Calculated properties

amorphous In-Ga-Zn oxide (In:Ga:Zn = 1:1:2), Zn atom (neighbours O at 1.90, 1.93 and 1.98 Å; nearest metal Ga at 3.08 Å; 2.06 Å from the defect) at an O vacancy (charge +1; the missing O was bonded to 1 Ga and 3 Zn; nearest metals Ga at 1.6 Å, Zn at 2.0 Å, Zn at 2.1 Å, Zn at 2.3 Å and Zn at 3.3 Å) by HSE06 on r²SCAN geometries (remark: a learned potential made the glass; this form is never the stable one in HSE06) → s-like net spin within the atom's PAW radius 0.008 electrons, p contribution to the atom's net spin in its projector augmented-wave (PAW) sphere 0.017 electrons, d spin density integrated over the atom's PAW sphere 0.008 electrons
the hcp Ru(0001) / 7 B atoms per nm² / hcp Ru(0001) junction, listed from the bottom up, close-packed rows parallel by LAK + Landauer transport (remark: the same calculation in r2SCAN missed its lab check on sharp joins of pure metals; an idealized interface) → specific resistance (resistance × area) 0.531 fΩ m², average reflection probability R 47.6 %, areal Landauer conductance 0.8954 ×10¹⁵ S/m²
amorphous indium-gallium oxide (3:1 In:Ga), O atom (bonded to 3 In and 1 Ga; to 2 In and 1 Ga without the defect; 2.71 Å from the defect) at interstitial H (charge -1; as H on metal; nearest metals Ga at 1.5 Å, In at 2.3 Å, In at 2.5 Å, In at 3.3 Å and Ga at 3.4 Å) by LAK on r²SCAN geometries (remark: such values missed their lab check; a learned potential made the glass; usually not the lowest form at this charge; includes a lasting rearrangement of the glass) → C_Q(¹⁷O) 3.28 MHz
the reaction BOCH(CH2N(CH3)2)(CH3)* → dmap* + B* on Cu(111), dmap: 1-dimethylamino-2-propoxide by rev-vdW-DF2 → B–O distance in the transition state, breaking bond 2.27 Å, transition-state imaginary-mode wavenumber with immobile slab atoms, sign dropped 133 1/cm, net atomic Bader charges summed over the adsorbate in the transition state -0.47 e, ΔZPE‡ (forward) -0.05 eV
the reaction BHOC(CH3)(CHC(CH3)(O))* → BOC(CH3)(CHC(CH3)(O))* + H* on Mo(321) by harmonic transition-state theory on rev-vdW-DF2 (remark: this method missed its lab check on barriers) → log10(k_f/s⁻¹) at 200 °C 11.8, log10(k_f/s⁻¹) at 300 °C 12.1, log10(k_f/s⁻¹) at 400 °C 12.3, lg(k_rev/s⁻¹) at 300 °C, site-normalised, unit coverages 9.9
O atom transfer from adsorbed MoO₂Cl to the Si-terminated Mo₃Si(110) surface, leaving MoOCl* by optB88-vdW//rev-vdW-DF2 (remark: this method puts whole depositions too far uphill) → ΔE of reaction with adsorbates at infinite separation 0.12 eV
one Xe atom on free-standing graphene with a six-atom hole (one ring) whose 6 rim atoms each carry one H by r²SCAN+rVV10 → ZPE correction (permeation TS minus free-gas reference) 0.019 eV
gaseous ZnMe(SiMe3)⁺, doublet, cation of: methyl(trimethylsilyl)zinc by ωB97X-D3(BJ) → net Hirshfeld charge on the Zn atom 0.53 e, methyl ligand Hirshfeld charge q(Me) 0.00 e, Hirshfeld charge on the trimethylsilyl ligand 0.47 e, Hirshfeld spin population on the Zn atom 0.23, integrated Hirshfeld spin density on the methyl group 0.27, Hirshfeld spin population on the trimethylsilyl ligand 0.50
gas-phase dissociative electron attachment e⁻ + BMe(NH3) → B(NH3) + CH3⁻ by r²SCAN-D4//ωB97X-D3(BJ) (remark: not checked against measurements) → minimum energy thermochemically required for the reaction at 0 K 3.60 eV
the gas-phase ion-pair formation e⁻ + Mn(MeCp)(CO)3 → Mn(MeCp)(CO)2⁻ + CO⁺ + e⁻ by ωB97M-V//ωB97X-D3(BJ) (remark: not checked against measurements; the double hybrid and the other functionals disagree) → minimum energy thermochemically required for the reaction at 0 K 14.87 eV
bare Si(100) in the p(2×2) buckled-dimer reconstruction, O atom (bonded to H and C) of intact adsorbed HCOOH, coverage 0.85 per nm² by r²SCAN on r²SCAN+rVV10 geometries (remark: at best metastable, as a reacted form is lower) → Bader effective charge of oxygen in the ground state -1.20 e, Q_Bader of O (final state, incl. core-hole charge) -0.73 e, ΔN_Bader of the adsorbate (core-hole state minus ground state, overestimates charge transfer) 0.37
single gas-phase pair of neutral Li and Tc atoms, lowest electronic state found, spin-unrestricted by scalar-relativistic ωB97M-V (remark: unlike r2SCAN's) → N_α − N_β at R = 0.1 Å 0.00, N_α − N_β at R = 0.125 Å 0.00, N_α − N_β at R = 1.4 Å 2, N_α − N_β at R = 1.5 Å 2
clean (001) surface of C54-type TiSi₂, tricarbonyl(trimethylenemethane)ruthenium adsorbed on a full inhibitor layer of butylphosphonic acid (bound by BuPO3H2 → PC4H10O3* + H*; 3.8 per nm²), 1.57 nm² cell by transition-state theory on optB88-vdW//r²SCAN+rVV10 (remark: not checked against measurements; the slab has a lower form; with estimated vibrations) → molecular desorption activation energy from the local Arrhenius slope at 250 °C 0.83 eV, log10(k_des/s⁻¹) for molecular desorption at 150 °C 7.6, log10(k_des/s⁻¹) for molecular desorption at 250 °C 9.5, log10(k_des/s⁻¹) for molecular desorption at 350 °C 10.8
Al3Sc in Pm-3m, Na on Sc's site by optB86b-vdW on r²SCAN geometries (remark: not checked against measurements) → solution energy of Na relative to bulk Na and bulk Sc 2.48 eV
Σ59 (71̄3)[112̄] symmetrical tilt grain boundary in face-centered cubic gold by r2SCAN (remark: a lower structure may exist) → shortest Au-Au distance 2.69 Å
adsorbate-free amorphous InGaZnO₄, reaction H2 → H* + H* (dissociative adsorption), 1.16 nm² cell by r²SCAN+rVV10 (remark: a product with both H on O may be much lower; one patch of a glass that a learned potential made; charges from the smooth valence density) → total Bader charge of the atoms that came from the gas (with the products adsorbed) 0.30 e
diffusion of the interstitial C along the Σ3 (111)[1-10] symmetric tilt grain boundary in CsCl-type NiAl by r2SCAN (remark: not checked against measurements) → energy barrier to migration along [11̄0] 0.91 eV, energy barrier to migration along [112̄] 0.91 eV, migration barrier along the easiest direction, referenced to bulk 0.48 eV, migration barrier in the easiest direction minus the bulk's, plus the segregation energy -0.84 eV
CoAl in Pm-3m, F migration by the interstitial mechanism, under 1 bar of F2, as if the solution stayed dilute and no compound formed by PBEsol + harmonic transition-state theory on rescaled r²SCAN geometries and vibrations (remark: not checked against measurements; run without spin, though r2SCAN would give the crystal moments) → log₁₀ of the permeability Φ (atoms m⁻¹ s⁻¹) at 100 °C -2.8, log₁₀ of the permeability Φ (atoms m⁻¹ s⁻¹) at 400 °C 6.6, log₁₀ of the permeability Φ (atoms m⁻¹ s⁻¹) at 800 °C 11.1
YCd₃ in No. 225 by RPBE + Boltzmann transport with electron-phonon scattering (remark: the same calculation in r2SCAN missed its lab check on Hall coefficients for a constant mean free path) → ordinary R_H (295 K, B → 0) -5.02 ×10⁻¹⁰ m³/C, phonon-limited μ_H(295 K) 30 cm² V⁻¹ s⁻¹
180° DW on (314̄0) in wurtzite-type BeO, an IDB* with a kink every 3½ cells, whose step moves those kinks, at +2% biaxial strain across the polar axis by r²SCAN+rVV10 (remark: not checked against measurements; small changes of the gap are unreliable) → theoretical E_g (of a single domain, on the supercell's k-mesh) 8.10 eV, theoretical E_g (with the walls, on the supercell's k-mesh) 8.00 eV, VBM shift relative to a single domain 0.06 eV, ΔE_CBM (vs. single domain) -0.03 eV
Au monomer on the bare TiN(111) surface with Ti termination by r²SCAN+rVV10 (remark: this method missed its lab check on barriers; the program warned about an electronic state; the slab's magnetism may be an artefact) → lowest-barrier direction's hop activation energy 0.138 eV
reactant complex of the gas-phase ligand exchange MoCp(CO)2(NO) + AlH3 → MoH(CO)2(NO) + AlH2Cp, singlet by r²SCAN-D4//ωB97X-D3(BJ) (remark: not checked against measurements) → enthalpy relative to the separated reactants at 298 K -56.6 kJ mol⁻¹
the reaction SiH2CH2CHCH2* → SiHCH2CHCH2* + H* on Co/Si-terminated CoSi2(110) by r²SCAN+rVV10//rev-vdW-DF2 (remark: not checked against measurements; the surface itself rearranges) → ΔE of reaction with adsorbates at infinite separation -0.01 eV
bare Co(0001), C atom (in C4H9S; bonded to 2 H, C and S) of reacted BuSH (split into C4H9S (on Co) and H (on Co)), coverage 1.19 per nm² by RPBE ΔSCF on r²SCAN+rVV10 geometries (remark: not checked against measurements; other products may be lower) → core-level C 1s binding-energy shift (relative to C bonded to 2 H, C and S in gaseous BuSH, after adding the adsorbate-free surface's work function) -1.80 eV